DFT results

* trigonal LiMgAlH6 (lithium magnesium aluminum hydride) (P321, trigonal): r2SCAN meta-GGA volume per atom 9 Å3/atom